Simulation summary

Q: What does r2SCAN give for GaBP2 (No. 160)?
A: The mean electron effective mass is 0.31 m_e.

Task: estimate the PBEsol result for MgSiO3 (C2/m) (+2% biaxial strain in the (001) plane).
Answer: mean electron effective mass 0.38 m_e

Task: estimate the r2SCAN+D3(BJ)-ATM result for ordered Zr0.25Ti0.75O2 (No. 65) ([100]–[010] shear strain: +4.5%).
Answer: mean electron effective mass 1.03 m_e

Q: What does PW91 give for TaLi2PO6 (No. 146)?
A: The mean electron effective mass is 1.23 m_e.

Q: What does PBE give for a sheet of MoTe2?
A: The mean electron effective mass is 0.56 m_e.

Task: estimate the PBEsol result for CsGeBrI2 (No. 25).
Answer: mean electron effective mass 0.20 m_e

Task: estimate the PBE+D3(BJ) result for Ca2PI (R-3m) (-1.2% uniaxial strain along [11-20]) (remark: doubtful).
Answer: mean electron effective mass 0.43 m_e

Q: What does PBE give for ZrGe3Si2N8 (Pm)?
A: The mean electron effective mass is 0.40 m_e.

Q: What does LDA give for Zr2As3PS12 (No. 6)?
A: The mean electron effective mass is 0.74 m_e.

Q: What does WC give for an atomically thin sheet of GeSe (biaxial in-plane strain ε = +3%)?
A: The mean electron effective mass is 0.27 m_e.

Q: What does PBEsol give for 24R-SiC ((0001)-plane biaxial strain: +3%, cell clamped out of plane)?
A: The mean electron effective mass is 0.41 m_e.
In experiments on unstrained SiC (phase not stated), the electron mass is 0.6 m_e.

Q: What does vdW-DF-cx give for WSTe (No. 160) (1 GPa)?
A: The mean electron effective mass is 0.45 m_e.